Simulation summary

Formula; Space group; Case; Theory; Result
MoWCoNi2Si4; C2; at p = 4 GPa; HSE06; average volume per atom 13 Å³/atom
Ga4B3N7; R3m; -; PET-OMat-S (machine-learned potential); bulk modulus K 216 GPa